DFT results

the rhombohedral AuSn₂Sb (11-20) surface (space group R-3m) (6.3 Å thick layer) was studied in HSE06 hybrid DFT (remark: doubtful: it includes the strain energy of another functional's geometry), where its surface energy equals 0.51 J/m2.

the trigonal FeCo₈Ni₃ (10-10) surface (space group P-31m) (11.1 Å thick layer) was studied in DFT (PBEsol), where its surface energy equals 2.90 J/m2.

the orthorhombic Ga₂MnWO₈ (100) surface (space group Cmmm) (9.5 Å thick layer) was studied in r2SCAN meta-GGA, where its surface energy equals 2.02 J/m2.

the trigonal CaZn₂Bi₂ (11-20) surface (space group P-3m1) (9.1 Å thick layer) was studied in r2SCAN meta-GGA, where its surface energy equals 0.41 J/m2.

Within DFT (PBEsol), the (100) surface of Cs3AuGe4 (space group Pmmn) (10.7 Å film) is found to have a surface energy of 0.29 J/m2.

Within DFT (PBEsol), the (110) surface of U2PtC2 (space group I4/mmm) (4.9 Å film) is found to have a surface energy of 1.61 J/m2.

Within DFT (PBEsol), the tetragonal NbNi₂Al (110) surface (space group P4/mmm) (13.7 Å thick layer) is found to have a surface energy of 2.19 J/m2.

the tetragonal TaNbSn (100) surface (space group I4mm) (3.5 Å thick layer) was studied in DFT-LDA (remark: doubtful: it includes the strain energy of another functional's geometry), where its surface energy equals 2.23 J/m2.

The (001) surface plane of monoclinic niobium(IV) oxide (NbO₂) (space group P2₁/c) (10.1 Å thick layer) was studied in vdW-DF-cx (remark: doubtful: it includes the strain energy of another functional's geometry), where its surface energy equals 1.22 J/m2.

Within EAM (force field), the rhombohedral Ta₆Mo (10-11) surface (space group R-3) (8.2 Å thick layer) is found to have a surface energy of 2.46 J/m2.

Within r2SCAN meta-GGA, the hexagonal IrPd₅ (11-20) surface (space group P-6m2) (4.1 Å thick layer) is found to have a surface energy of 1.90 J/m2.

Within r2SCAN+D3(BJ)+SOC, the monoclinic Au₅In (110) surface (space group P2/m) (5.7 Å thick layer) (remark: doubtful: it includes the strain energy of another functional's geometry) is found to have a surface energy of 1.05 J/m2.

The (11-20) surface of GaSiO3 (space group P-31m) (7.0 Å film) was studied in r2SCAN meta-GGA, where its surface energy equals 1.28 J/m2.

The (11-20) surface of MgCN2 (space group P63/mmc) (4.9 Å film) was studied in HSE06 hybrid DFT, where its surface energy equals 0.78 J/m2.

the tetragonal RuCo₂Ni₂Al₅ (110) surface (space group P4mm) (6.2 Å thick layer) was studied in MACE-MPA-0 (machine-learned potential), where its surface energy equals 1.85 J/m2.

Within SevenNet-0 (machine-learned potential), the monoclinic PbCuF₄ (010) surface (space group C2/m) (8.6 Å thick layer) is found to have a surface energy of 0.33 J/m2.

Within GAM, the (100) surface of Sr4PbS5 (space group I4/mmm) (4.2 Å film) is found to have a surface energy of 0.57 J/m2.

the tetragonal CaRhSi (100) surface (space group P4/nmm) (10.2 Å thick layer) was studied in HISS (remark: doubtful: it includes the strain energy of another functional's geometry), where its surface energy equals 1.22 J/m2.

the orthorhombic ordered Ba₀.₅Sr₀.₅Al (110) surface (space group Cmcm) (4.4 Å thick layer) was studied in PET-OMAD-S (machine-learned potential), where its surface energy equals 0.57 J/m2.

Within DFT (PBEsol), the (010) surface of La3Bi7 (space group Cmmm) (13.1 Å film) is found to have a surface energy of 0.59 J/m2.

Within HISS+SOC, the (10-10) surface plane of hexagonal strontium monotelluride (SrTe) (space group P6₃/mmc) (8.0 Å thick layer) (remark: doubtful: it includes the strain energy of another functional's geometry) is found to have a surface energy of 0.46 J/m2.

the tetragonal RbNa₂TaSe₄ (100) surface (space group I-42m) (15.1 Å thick layer) was studied in PET-MAD-S 1.6 (machine-learned potential), where its surface energy equals 0.21 J/m2.

The (100) surface plane of orthorhombic lanthanum monogermanide (LaGe) (space group Cmcm) (6.8 Å thick layer) was studied in PET-OMat-S (machine-learned potential), where its surface energy equals 1.00 J/m2.

Within SevenNet-l3i5 (machine-learned potential), the (110) surface plane of brannerite (UTi₂O₆) (3.4 Å thick layer) is found to have a surface energy of 0.63 J/m2.